First-principles data

We ran PBEsol on Li3S2SbSe2 in Fmm2 and found that its ε(0) is 7.8.
We ran r²SCAN on CdMg5S5Se in P3m1 and found that its ε(0) is 6.7.
When BeSeTe4Zn4 in Imm2 is calculated with PBEsol, the ε(0) is 10.8.
When Be4CN8Si3 in C2 is calculated with PBEsol, the ε(0) is 8.8.
We ran PBEsol on LiMgN3O6 in R3m and found that its ε(0) is 5.5.
When NaRbS4Sb2 in C2 is calculated with PBEsol, the ε(0) is 26.2.
When PtRb2Se2 in Immm (+3.6% biaxial strain in the (100) plane) is calculated with r²SCAN, the ε(0) is 9.7.
We ran PBEsol on Cd5S4Se2Zn in Cm (remark: doubtful) and found that its ε(0) is 10.1.
When LiHSe in Ama2 is calculated with LDA, the ε(0) is 5.5.
When Bi2CaO6Sn in R3 (+0.5% uniaxial strain along [11-20]) is calculated with PBEsol, the ε(0) is 36.4.
We ran r²SCAN on H3Na2Rb in Immm and found that its ε(0) is 8.3.
When SiN2 in Pa-3 (-1% uniaxial strain along [111]) is calculated with PBEsol, the ε(0) is 10.9.